First-principles data

MoC [P-6m2], Ca migration by the vacancy mechanism, on Mo's site, paired with a vacancy of Mo by r²SCAN (remark: not checked against measurements; activation energies built on it missed their lab check) → migration barrier (within the (001) plane) 3.81 eV, upper bound on the migration barrier (in all three dimensions) 3.99 eV, top of the highest hop in which the guest moves (above the lowest guest-vacancy pair) 1.11 eV
otherwise clean Ge(001)-2×1, reaction PH* → P* + H* (decomposition of an adsorbed fragment; the group's H moves to a surface Ge atom that is two bonds from its site) bridging the two atoms of one dimer (Ge and Ge), 2.56 nm² cell by HSE06-D3(BJ)//r2SCAN+rVV10 (remark: not checked against measurements; other bonds change too; the surface rearranged as it relaxed) → reaction energy 0.72 eV